Computed values

When ZnSc2SnN4 (I-4) is calculated with AM05, the volume is 13.9 Å³ per atom.